Computed values

When one CH4 molecule in organosilicate glass (SiCOH) with one methyl group to each Si (modelled as Si22C22O33H66) is calculated with r²SCAN on r²SCAN+rVV10 geometries (remark: not checked against measurements; the glass is a bond-switching model), the median over 5 cells of the minimum solution energy (relative to the free gas, negative if bound) is -0.04 eV.
When one N2 molecule in amorphous SiO2 of ordinary density, built by bond switching is calculated with rev-vdW-DF2 on r²SCAN+rVV10 geometries (remark: not checked against measurements; the glass is a bond-switching model), the median over 5 cells of the minimum solution energy (relative to the free gas, negative if bound) is -0.25 eV.
We ran rev-vdW-DF2 on r²SCAN+rVV10 geometries on one Xe atom in hydrogenated amorphous silicon carbonitride (a-SiCN:H, 39 at.% H, Si36N22C28H54 cell) (remark: not checked against measurements; the glass is a bond-switching model) and found that its median over 5 cells of the minimum solution energy (relative to the free gas, negative if bound) is -0.18 eV.
When one N2 molecule in amorphous Si36O75H6 cell representing SiO2 with one OH per six silicon atoms is calculated with rev-vdW-DF2 on r²SCAN+rVV10 geometries (remark: not checked against measurements; the glass is a bond-switching model), the median over 5 cells of the minimum solution energy (relative to the free gas, negative if bound) is -0.27 eV.